MoWS3Se (P3m1) (1:1 superlattice) was studied in PBE+D3(BJ), where its highest zone-centre vibration of the computed cell equals 442.5 cm⁻¹.